gas-phase dissociation GeMe3(SiCl3)⁻ → GeMe2(SiCl3) + CH3⁻ / ωB97M-V//ωB97X-D3(BJ) (remark: not checked against measurements) / dissociation energy D_0 3.75 eV
the gas-phase dissociation MgCl(OH)⁺ → MgCl⁺ + OH / ωB97M-V//ωB97X-D3(BJ) (remark: not checked against measurements) / dissociation energy D_0 1.57 eV